Relaxed structures from a DFT study of O on As's site at the Al core of the 90° Shockley partial in AlAs (F-43m)

They can include metastable forms and reference structures, such as a clean host or a free molecule. Learned potentials proposed many of the starting structures, and made any amorphous part.

The defect in the dipole's cell (Al288As287O, charge +1), relaxed in r2SCAN:
576
Lattice="19.6482 -19.728 0.0167 22.0094 19.728 -0.0284 0 0 16.0645" pbc="T T T"
As 15.677 -13.548 0.01
Al 18.008 -12.733 0.01
As 17.976 -10.268 0.007
Al 20.304 -9.459 0.005
As 20.341 -6.994 0.006
As 27.225 -7.011 0.003
Al 22.663 -6.17 0.004
Al 29.532 -6.22 0.024
As 29.603 -3.75 0.019
As 36.266 -3.795 -0.005
As 15.885 -3.693 0.022
As 22.802 -3.704 0.001
Al 3.801 -2.868 0.02
Al 18.245 -2.866 0.008
As 18.605 -0.425 -0.003
Al 1.112 0.414 0.003
As 35.47 2.847 0.009
As 21.21 2.876 -0.002
Al 23.537 3.714 -0.004
Al 37.799 3.717 -0.014
Al 16.7 3.763 0.003
As 30.651 6.135 0.036
As 16.754 6.203 0.009
As 23.638 6.172 0.001
Al 19.051 7.003 0.003
Al 25.965 6.988 0.007
Al 32.977 7.018 -0.011
As 12.145 9.416 -0.008
As 19.058 9.454 0.008
As 25.991 9.451 0.001
Al 14.446 10.214 0.031
Al 21.356 10.28 -0.001
Al 28.314 10.285 0.015
As 21.3 12.741 -0.004
As 28.284 12.747 -0.011
Al 16.706 13.483 0
Al 23.602 13.563 -0.002
As 23.5 16.023 -0.024
Al 18.87 16.832 -0.018
As 3.46 -0.423 0.053
Al 30.639 3.649 0.099
As 14.418 12.662 0.076
Al 31.918 -3.016 0.231
Al 13.99 0.627 0.258
As 32.475 -0.604 0.744
Al 11.669 0.614 1.382
As 12.239 -3.572 1.845
As 34.776 -0.608 1.752
Al 12.175 -6.054 1.949
As 28.857 -0.473 1.943
Al 24.388 0.427 1.935
As 10.972 2.931 1.925
As 16.977 -16.838 2.013
Al 19.294 -16.017 2.016
As 19.174 -13.56 2.015
As 26.07 -13.559 1.986
Al 21.49 -12.751 2.01
Al 14.473 -12.747 2.018
As 14.463 -10.263 2.008
As 21.451 -10.29 2.01
As 28.332 -10.29 1.998
Al 23.76 -9.465 2.013
Al 30.644 -9.529 2.011
Al 9.815 -9.38 2.029
Al 16.807 -9.446 2.015
As 30.635 -7.093 2.017
As 16.846 -6.976 2.018
As 23.789 -7.005 2.01
As 9.821 -6.886 2.015
Al 19.193 -6.166 2.014
Al 26.097 -6.194 2.008
As 5.027 -3.684 2.019
As 19.345 -3.703 2.026
As 26.201 -3.729 2
Al 35.142 -3.042 2.02
Al 21.686 -2.864 2.007
Al 28.504 -2.934 2.017
Al 7.343 -2.797 1.993
Al 14.697 -2.805 1.986
As 22.04 -0.414 1.987
Al 17.563 0.412 2.032
Al 39.324 0.437 1.967
As 4.226 2.853 1.998
As 17.777 2.871 2.009
As 24.706 2.877 1.994
Al 34.194 3.612 2.017
Al 6.496 3.716 1.951
Al 20.08 3.706 2.01
Al 27.068 3.685 2.004
Al 13.237 3.801 1.973
As 34.138 6.116 1.993
As 13.293 6.233 2.007
As 20.179 6.164 2.011
As 27.143 6.154 2.01
Al 8.711 6.997 1.958
Al 15.602 6.989 2.016
Al 22.487 6.999 2.009
As 15.604 9.432 2.034
As 22.514 9.46 2.008
As 29.507 9.456 2.02
Al 17.899 10.253 2.017
Al 24.829 10.287 2.008
As 17.854 12.708 2.018
As 24.797 12.751 2
Al 20.141 13.549 2.005
Al 27.118 13.582 2.003
As 20.031 16.01 1.989
Al 22.32 16.849 1.986
As 21.998 19.305 1.979
Al 32.923 -6.308 2.124
As 15.286 -0.417 2.061
Al 4.646 0.411 2.051
Al 29.484 6.971 2.05
As 7.025 -0.36 2.165
As 31.767 2.795 2.154
As 32.885 -3.869 2.267
Al 31.083 0.421 2.479
As 11.812 -0.398 3.684
Al 11.186 -2.762 3.929
As 38.116 -0.415 3.918
Al 27.711 0.418 3.899
Al 35.735 0.435 3.886
As 20.443 -16.856 4.024
Al 22.747 -16.035 4.028
As 15.671 -13.554 4.022
As 22.632 -13.58 4.022
Al 24.936 -12.772 4.015
Al 18.004 -12.74 4.022
As 10.979 -10.253 4.035
As 17.973 -10.277 4.019
As 24.886 -10.315 4.016
Al 20.302 -9.467 4.018
Al 27.185 -9.507 4.01
Al 13.307 -9.39 4.013
As 27.182 -7.065 4.016
As 20.34 -7.004 4.016
As 13.324 -6.899 3.992
Al 29.494 -6.343 4.025
Al 22.659 -6.174 4.014
Al 15.689 -6.12 4.024
Al 8.668 -5.997 4.035
As 29.49 -3.921 4.009
As 36.277 -3.769 4.048
As 15.796 -3.652 4.033
As 22.8 -3.713 4.008
As 8.694 -3.484 4.039
Al 3.8 -2.876 4.027
Al 18.191 -2.851 4.021
Al 25.115 -2.884 4.005
As 3.45 -0.428 4.019
As 25.414 -0.426 3.976
Al 1.127 0.419 3.999
Al 14.107 0.397 4.035
Al 20.938 0.421 4.025
As 28.221 2.843 4.033
As 14.328 2.867 3.964
As 21.221 2.874 4.012
As 35.447 2.881 4.009
As 7.565 2.988 3.998
Al 16.628 3.69 4.007
Al 23.548 3.711 4.004
Al 37.795 3.711 3.987
Al 9.863 3.775 3.955
As 16.721 6.147 4.021
As 9.855 6.22 3.962
As 23.651 6.175 4.011
Al 12.15 7.013 4.009
Al 19.024 6.972 4.016
Al 25.978 7.003 4.014
Al 32.985 6.982 4.018
As 12.142 9.449 4.018
As 19.047 9.43 4.019
As 26.017 9.475 4.012
Al 14.455 10.207 4.048
Al 21.347 10.269 4.015
Al 28.345 10.322 4.021
As 21.305 12.73 4.009
As 28.35 12.808 4.008
Al 16.708 13.5 4.033
Al 23.61 13.556 4.005
As 23.502 16.015 3.994
Al 18.874 16.857 3.985
As 18.596 -0.412 4.076
As 30.647 6.121 4.082
As 14.436 12.644 4.091
Al 30.625 3.638 4.15
Al 31.698 -3.042 4.269
Al 8.055 0.59 4.269
As 31.191 -0.62 4.803
Al 10.375 0.599 5.375
As 28.881 -0.617 5.782
As 34.806 -0.471 5.925
Al 39.302 0.426 5.937
As 10.982 2.928 5.941
As 16.957 -16.847 6.025
Al 19.282 -16.028 6.032
As 19.165 -13.568 6.033
As 26.067 -13.558 6.043
Al 21.484 -12.759 6.034
Al 14.508 -12.708 6.033
As 21.443 -10.298 6.03
As 28.333 -10.289 6.02
As 14.479 -10.237 6.022
Al 23.752 -9.475 6.02
Al 30.64 -9.508 6.044
Al 9.816 -9.383 6.047
Al 16.821 -9.438 6.027
As 16.859 -6.975 6.021
As 23.773 -7.018 6.024
As 9.823 -6.89 6.046
Al 19.202 -6.167 6.024
Al 26.082 -6.223 6.025
Al 12.175 -6.056 6.023
As 26.162 -3.769 6.023
As 5.008 -3.714 6.035
As 19.357 -3.708 6.007
As 12.232 -3.569 6.034
Al 28.468 -3.039 6.007
Al 21.695 -2.87 6.015
Al 35.117 -2.939 6.035
As 22.056 -0.422 6.023
Al 24.371 0.439 6.002
As 4.217 2.858 6.028
As 17.756 2.868 6.018
As 24.69 2.888 6.019
Al 6.497 3.715 6.046
Al 13.268 3.729 5.979
Al 20.072 3.695 6.015
Al 27.04 3.708 6.019
As 13.287 6.179 6.002
As 20.173 6.157 6.022
As 27.134 6.172 6.028
As 34.185 6.194 6.036
Al 8.713 6.992 5.982
Al 15.59 6.972 6.03
Al 22.485 6.989 6.018
As 22.511 9.451 6.02
As 29.503 9.472 6.037
Al 17.899 10.238 6.027
Al 24.826 10.275 6.018
As 17.863 12.689 6.026
As 24.788 12.736 6.011
Al 20.142 13.554 6.01
Al 27.108 13.561 6.012
As 20.032 16.019 5.995
Al 22.324 16.856 5.997
As 22.009 19.315 5.977
As 30.633 -7.068 6.054
Al 32.932 -6.299 6.11
Al 7.311 -2.813 6.105
Al 14.661 -2.788 6.058
As 6.758 -0.42 6.117
Al 4.481 0.401 6.071
Al 17.404 0.422 6.067
Al 34.27 3.723 6.056
Al 29.473 6.994 6.065
As 15.601 9.419 6.052
As 32.902 -3.857 6.197
As 15.02 -0.348 6.173
As 31.945 2.847 6.174
Al 32.594 0.465 6.489
As 10.227 -0.407 7.678
Al 10.815 -2.767 7.948
Al 27.951 0.425 7.916
Al 35.956 0.41 7.887
As 20.436 -16.86 8.044
As 22.636 -13.583 8.044
As 15.677 -13.548 8.042
Al 18.007 -12.733 8.043
Al 24.924 -12.719 8.031
As 17.975 -10.268 8.039
As 24.896 -10.268 8.032
Al 20.303 -9.458 8.038
Al 27.205 -9.467 8.027
Al 13.311 -9.411 8.037
As 20.341 -6.994 8.036
As 27.225 -7.011 8.035
As 13.344 -6.936 8.022
Al 22.663 -6.169 8.033
Al 15.712 -6.149 8.036
As 36.265 -3.795 8.021
As 15.895 -3.694 7.993
As 22.802 -3.704 8.029
Al 3.806 -2.868 8.038
Al 18.252 -2.865 8.019
Al 25.123 -2.868 8.023
As 18.609 -0.423 8.019
As 25.572 -0.42 7.952
As 38.258 -0.429 7.972
Al 20.926 0.426 8.01
As 7.629 2.815 8.038
As 35.47 2.848 8.042
As 21.211 2.877 8.025
As 28.251 2.867 8.006
As 14.421 3.029 8.01
Al 9.875 3.744 7.956
Al 23.538 3.715 8.025
Al 37.798 3.717 8.018
Al 16.706 3.767 8.028
As 9.848 6.19 7.984
As 16.756 6.206 8.038
As 23.639 6.173 8.031
Al 12.152 6.976 8.009
Al 19.052 7.005 8.032
Al 25.966 6.99 8.036
As 12.145 9.416 8.022
As 19.058 9.455 8.038
As 25.993 9.453 8.031
Al 21.357 10.281 8.026
Al 28.315 10.287 8.042
As 21.301 12.741 8.019
As 28.287 12.751 8.033
Al 16.706 13.483 8.027
Al 23.603 13.563 8.01
As 23.504 16.023 8.01
Al 18.87 16.833 8.003
Al 22.743 -16.048 8.056
As 10.96 -10.2 8.088
Al 29.532 -6.22 8.056
Al 8.601 -6.107 8.065
As 29.603 -3.75 8.052
As 3.453 -0.426 8.119
Al 7.927 0.324 8.121
Al 1.107 0.412 8.053
Al 30.639 3.649 8.133
As 30.652 6.135 8.073
Al 32.977 7.019 8.051
Al 14.446 10.214 8.06
As 14.418 12.662 8.105
As 8.498 -3.664 8.229
Al 31.917 -3.016 8.263
Al 14.024 0.63 8.253
As 32.474 -0.605 8.775
Al 11.697 0.636 9.325
As 12.359 -3.574 9.821
As 34.776 -0.61 9.782
As 16.974 -16.838 10.045
As 19.173 -13.56 10.048
As 26.066 -13.545 10.025
Al 21.49 -12.751 10.048
As 14.472 -10.266 10.045
As 21.452 -10.289 10.044
As 28.333 -10.289 10.03
Al 23.759 -9.461 10.043
Al 30.645 -9.529 10.042
Al 16.814 -9.447 10.049
As 30.636 -7.093 10.049
As 23.789 -7.002 10.04
Al 19.203 -6.163 10.045
Al 26.097 -6.193 10.04
Al 12.176 -6.054 10.013
As 19.348 -3.698 10.046
As 26.2 -3.728 10.033
Al 35.143 -3.044 10.049
Al 21.689 -2.862 10.034
Al 14.818 -2.791 9.981
As 28.856 -0.472 9.976
As 22.042 -0.411 10.017
Al 24.39 0.43 9.966
Al 39.313 0.437 9.999
As 4.244 2.818 10.039
As 10.988 2.931 9.952
As 17.787 2.882 10.037
As 24.708 2.881 10.024
Al 6.493 3.736 10
Al 20.089 3.709 10.039
Al 27.071 3.69 10.035
Al 13.25 3.81 9.995
As 34.143 6.11 10.038
As 13.296 6.239 10.036
As 20.18 6.166 10.041
As 27.147 6.161 10.042
Al 8.712 6.998 9.99
Al 15.605 6.993 10.045
Al 22.486 6.994 10.04
As 22.505 9.453 10.038
Al 17.898 10.253 10.046
Al 24.818 10.273 10.035
As 17.85 12.707 10.046
As 24.753 12.731 10.025
Al 20.136 13.546 10.03
Al 27.057 13.56 10.024
As 20.014 16.005 10.013
Al 22.296 16.846 10.006
As 21.98 19.301 10.015
Al 19.292 -16.017 10.051
Al 14.478 -12.75 10.053
Al 9.792 -9.299 10.11
As 16.859 -6.974 10.052
As 4.964 -3.714 10.08
Al 28.504 -2.933 10.051
As 15.309 -0.39 10.085
Al 4.678 0.359 10.122
Al 17.589 0.425 10.057
Al 34.195 3.607 10.054
Al 29.489 6.982 10.083
As 15.604 9.434 10.064
As 29.508 9.475 10.055
As 9.763 -6.747 10.15
Al 32.924 -6.308 10.155
As 31.767 2.795 10.188
As 32.886 -3.87 10.298
As 7.079 -0.499 10.294
Al 7.3 -3.014 10.43
Al 31.083 0.42 10.512
As 11.868 -0.236 11.698
Al 11.998 -2.57 11.948
Al 27.711 0.421 11.932
Al 35.732 0.428 11.919
Al 24.928 -12.758 12.047
As 24.883 -10.305 12.049
Al 27.186 -9.506 12.042
Al 13.316 -9.394 12.046
As 27.182 -7.064 12.048
As 20.345 -7 12.049
As 13.345 -6.901 12.025
Al 22.663 -6.17 12.047
As 29.491 -3.921 12.042
As 22.797 -3.709 12.042
Al 25.113 -2.881 12.038
As 25.413 -0.423 12.009
As 38.109 -0.419 11.95
Al 1.11 0.419 12.03
As 14.36 2.923 11.999
As 21.224 2.877 12.045
As 35.448 2.873 12.041
As 7.578 2.995 12.029
Al 16.66 3.715 12.041
Al 23.551 3.711 12.037
Al 37.794 3.708 12.019
Al 9.877 3.775 11.984
As 9.859 6.219 11.992
As 23.651 6.175 12.044
Al 12.153 7.014 12.041
Al 19.03 6.978 12.049
Al 25.978 7.003 12.046
As 26.008 9.476 12.044
Al 21.341 10.262 12.047
As 21.282 12.719 12.04
As 28.269 12.805 12.04
Al 23.581 13.54 12.037
As 23.43 15.994 12.025
Al 18.867 16.854 12.017
As 20.445 -16.856 12.056
Al 22.758 -16.054 12.06
As 15.676 -13.558 12.055
As 22.634 -13.593 12.054
Al 18.006 -12.74 12.054
As 17.979 -10.277 12.052
As 10.979 -10.229 12.067
Al 20.306 -9.463 12.051
Al 29.495 -6.343 12.057
Al 15.711 -6.117 12.057
Al 8.41 -5.704 12.072
O 7.885 -3.84 12.081
As 36.273 -3.771 12.08
As 15.833 -3.644 12.067
Al 3.71 -2.913 12.057
Al 18.225 -2.842 12.054
As 3.42 -0.458 12.05
As 18.604 -0.402 12.11
Al 20.946 0.424 12.058
Al 14.189 0.476 12.071
As 28.221 2.847 12.066
As 30.648 6.128 12.113
As 16.728 6.165 12.054
Al 32.983 6.994 12.05
As 19.042 9.431 12.051
As 12.143 9.45 12.05
Al 14.456 10.207 12.08
Al 28.336 10.317 12.053
As 14.437 12.643 12.123
Al 16.708 13.499 12.065
Al 30.625 3.642 12.183
Al 31.7 -3.043 12.301
Al 8.077 0.608 12.31
As 31.192 -0.621 12.836
Al 10.383 0.616 13.459
Al 7.248 -3.046 13.742
As 28.881 -0.617 13.813
Al 9.791 -9.306 14.032
As 9.76 -6.755 13.977
Al 12.171 -6.058 14.026
As 4.921 -3.755 14.043
Al 28.467 -3.039 14.039
As 34.806 -0.474 13.96
Al 24.372 0.441 14.037
Al 39.294 0.425 13.97
As 10.999 2.944 13.975
Al 13.284 3.742 14.024
As 13.29 6.188 14.037
Al 8.715 6.992 14.013
Al 20.138 13.551 14.05
As 20.015 16.014 14.033
Al 22.299 16.854 14.04
As 21.996 19.313 14.007
As 16.955 -16.848 14.057
Al 19.28 -16.028 14.062
As 19.165 -13.568 14.065
As 26.064 -13.544 14.069
Al 21.484 -12.759 14.061
Al 14.512 -12.712 14.063
As 21.444 -10.297 14.061
As 28.335 -10.289 14.051
As 14.488 -10.24 14.051
Al 23.751 -9.472 14.055
Al 30.641 -9.508 14.078
Al 16.827 -9.438 14.058
As 30.634 -7.069 14.087
As 16.871 -6.973 14.053
As 23.774 -7.015 14.058
Al 32.934 -6.3 14.144
Al 19.211 -6.163 14.057
Al 26.083 -6.222 14.058
As 26.161 -3.768 14.055
As 19.356 -3.704 14.055
As 12.329 -3.566 14.109
Al 21.695 -2.867 14.054
Al 35.119 -2.941 14.07
Al 14.762 -2.767 14.125
As 6.796 -0.577 14.053
As 22.056 -0.42 14.06
Al 4.526 0.351 14.062
Al 17.416 0.432 14.108
As 4.235 2.824 14.05
As 17.762 2.876 14.056
As 24.692 2.89 14.054
Al 6.493 3.736 14.059
Al 20.077 3.696 14.051
Al 27.042 3.713 14.052
Al 34.272 3.717 14.083
As 20.172 6.156 14.056
As 27.137 6.178 14.061
As 34.191 6.188 14.055
Al 15.594 6.977 14.066
Al 22.482 6.981 14.052
Al 29.477 7.003 14.096
As 15.6 9.421 14.086
As 22.499 9.44 14.054
As 29.502 9.489 14.065
Al 17.898 10.238 14.062
Al 24.812 10.255 14.055
As 17.859 12.688 14.062
As 24.739 12.71 14.051
Al 27.04 13.53 14.056
As 32.904 -3.858 14.23
As 15.028 -0.322 14.221
As 31.945 2.846 14.205
Al 32.594 0.464 14.521
As 10.242 -0.397 15.738
As 8.49 -3.669 15.905
Al 27.951 0.424 15.948
Al 35.957 0.41 15.921
As 13.343 -6.936 16.026
Al 10.815 -2.767 15.957
As 25.572 -0.42 15.986
As 38.259 -0.429 16.01
Al 20.923 0.425 16.048
As 7.625 2.811 16.021
As 28.251 2.867 16.038
Al 9.873 3.742 15.986
As 9.847 6.188 16.016
Al 12.151 6.976 16.047
As 20.437 -16.859 16.07
Al 22.744 -16.048 16.065
As 22.637 -13.583 16.067
Al 24.925 -12.719 16.064
As 24.897 -10.268 16.065
As 10.959 -10.202 16.054
Al 27.206 -9.468 16.059
Al 13.311 -9.411 16.057
Al 8.598 -6.111 16.066
Al 15.71 -6.148 16.058
Al 25.123 -2.868 16.057
Al 7.916 0.319 16.058
As 14.415 3.022 16.054
